First-principles data

Task: estimate the PBEsol ΔSCF on r2SCAN+rVV10 geometries result for a C atom (bonded to H and 2 C, and to W of the surface; C-C 1.45 to 1.46 Å, C-surface W 2.19 Å; one of 2 alike) of intact adsorbed pyridine on clean (110) surface of tungsten (surface coverage 0.88 nm⁻²) (remark: its lab check passed, but had no case like this).
Answer: C 1s XPS peak position on a Fermi-referenced binding-energy scale calibrated with one measured line 284.09 eV

Task: estimate the RPBE on rescaled r2SCAN geometries result for H bound to the N vacancy in ZrN (#225) (remark: not checked against measurements).
Answer: log10 of the vacancy-to-host-atom ratio at which half of the hydrogen is trapped at 100 °C -26.1, log10 of the vacancy-to-host-atom ratio at which half of the hydrogen is trapped at 400 °C -14.6 and log10 of the vacancy-to-host-atom ratio at which half of the hydrogen is trapped at 800 °C -9.4

Task: estimate the LAK on r2SCAN geometries result for a hydroxyl's H at interstitial H (charge +1) in amorphous In-Ga-Zn oxide (In:Ga:Zn = 3:1:2) (remark: such values missed their lab check, which had only other elements; a learned potential made the glass; some sites aren't minima in HSE06; some sites include a lasting rearrangement of the glass).
Answer: avg. absolute ²H QCC (C_Q, 22 sites) 0.240 MHz, min abs(C_Q) for ²H over 22 sites 0.099 MHz, unsigned quadrupolar coupling C_Q of the ²H nucleus, greatest value among 22 sites 0.306 MHz, standard deviation (1σ) of the magnitude of the ²H quadrupolar coupling constant C_Q over 22 sites 0.051 MHz, size of the quadrupole coupling C_Q of ²H (mean over the 3 sites where its O is bonded to 2 In) 0.244 MHz and unsigned quadrupolar coupling C_Q of the ²H nucleus, average of the 7 sites where its oxygen atom has bonds to 2 In and 1 Zn 0.243 MHz

Q: What does PBE0-D3(BJ)//ωB97X-D3(BJ) give for the gas-phase dissociative electron attachment e⁻ + YCl2(OiPr) → YCl(OiPr)⁻ + Cl (remark: not checked against measurements)?
A: The Eth (thermochemical, 0 K) is 4.22 eV.